Calculated properties

Task: estimate the transition-state theory on rev-vdW-DF2//r2SCAN+rVV10 (no better than guessing on published processes) result for the initial uptake of bis(ethylcyclopentadienyl)ruthenium after the inhibitor benzotriazole (100 Pa; a layer with a one-molecule gap in each cell wherever it stays) on pristine Cu(111) against a methylated amorphous SiO2 model of SiOCH bearing 2.8 Si-CH3 and 1.4 OH groups per nm² (precursor at 10 Pa) (remark: this method missed its lab check on sticking probabilities; first steps on ideal surfaces, not a film's selectivity; one patch of a glass that a learned potential made; the limits are for a further step that takes 1 s or no time; the slab may have a lower form; this approach missed its lab check on selectivity; uptake on Cu(111) may be too high; uptake on SiOCH may be too high).
Answer: lower limit of the common logarithm of the Cu(111)-to-SiOCH uptake-rate ratio at 150 °C -10.4 and upper bound on log10 of the uptake-rate ratio, Cu(111) to SiOCH, at 150 °C -7.5